Calculated properties

| Crystal | Space group | Case | Method | Remark | Result | experimental value |
|---|---|---|---|---|---|---|
| AlMnSi | Fdd2, #43 | - | r²SCAN+rVV10 | - | shear modulus of elasticity 114 GPa; modulus of elasticity in tension 261 GPa | - |
| NiKO2 | I-42d, #122 | - | r²SCAN+U | - | E_form -1.20 eV per atom | - |
| Cu2SrLiSb2 | P-3m1, #164 | - | r2SCAN | - | bulk elastic modulus 57 GPa | - |
| Cd3Li2GeTe3Se2S | P1, #1 | - | r²SCAN+rVV10 | - | calculated min. direct gap 1.19 eV | - |
| Zn2(BF4)As | I-42d | - | r²SCAN+rVV10 | - | magnetization M 0.00 μB per atom | - |
| SnAl2GaIr8Sc4 | P4/mmm, #123 | - | anisotropic Eliashberg theory in PBEsol | - | anisotropic Eliashberg T_c 0.0 K | - |
| Li3TaMo2Os2Ir4 | Immm | - | r²SCAN+rVV10 | - | bulk elastic modulus 258 GPa | - |
| Sn2MgSb2 | Cmc21, #36 | - | r²SCAN+rVV10 | - | magnetization M 0.00 μB per atom | - |
| Ga7Co4Cr2 | R-3m, #166 | - | r2SCAN | - | bulk elastic modulus 136 GPa | - |
| MgSi2P2Cl2 | R-3m, #166 | temperature: 300 | Boltzmann equation in r²SCAN+rVV10 | - | direction-averaged lattice contribution to the thermal conductivity at room temperature from Boltzmann transport theory at the r2SCAN level 29.10 W/mK; mean relative phonon linewidth at room temperature (dispersion-corrected r2SCAN) 1.1 %; off-diagonal share of the lattice thermal conductivity at room temperature from r2SCAN Boltzmann transport 1.00 % | - |
| barium molybdate | P21/c, #14 | - | r²SCAN+U | - | E_form -2.63 eV per atom | BaMoO4 (I41/a): formation enthalpy -372.4 kcal/mol, or -2.691 eV/atom (298 K) |
| VTl2O3 | Pm, #6 | - | r²SCAN+U | the magnetic order is undecided | largest atom-resolved magnetic moment 0.75 μB; saturation magnetization 0.10 T; min(E_non-FM) − E_FM 1 meV per magnetic atom | - |
| CdBrCl | R3m, #160 | - | HSE06+D3 | - | average volume per atom 26.4 Å^3/atom | - |
| Ba3Sb2O8 | R-3m, #166 | - | r2SCAN | - | magnetization M 0.00 μB per atom | - |
| TiNdSbO6 | P312, #149 | - | r²SCANh | - | low-frequency dielectric constant 19.5 | - |
| AgNaSbAs | Pna21, #33 | - | HSE06 | - | magnetization M 0.00 μB per atom | - |
| ordered KCdWTe2I1.5Cl1.5 | R3, #146 | - | r²SCAN+rVV10 | - | theoretical density 5.69 g/cm3; atomization energy per atom 3.34 eV per atom | - |
| Ga2PdLi | Fm-3m, #225 | - | r2SCAN | - | room-temperature resistivity 10.7 μΩ cm | - |
| Zr5BrCl3 | P3m1, #156 | - | r2SCAN | - | magnetization M 0.00 μB per atom | - |
| Al3TiHf4C7 | P3m1, #156 | - | r2SCAN | - | ω_p,min over all directions 0.60 eV; free-carrier plasma frequency along the direction where it is highest 3.52 eV; a-axis plasma energy ħω_p 3.52 eV; b-axis plasma frequency 3.52 eV; Drude plasma frequency for E ∥ c 0.60 eV; rms group velocity of electrons at the Fermi energy 7.52 10⁵ m/s | - |
| Na3HTe | Pnma, #62 | - | r2SCAN | - | E_form -0.73 eV per atom | - |
| Y2MoRuB4 | Pmn21 | - | r2SCAN | - | magnetization M 0.00 μB per atom | - |
| BaC6F | P63/mmc, #194 | - | r2SCAN | - | magnetization M 0.00 μB per atom | - |
| Rh3ScB | Pm-3m, #221 | - | r2SCAN | - | theoretical density 8.84 g/cm3; atomization energy per atom 6.11 eV per atom; total DOS at the Fermi energy 0.679 per eV per atom | - |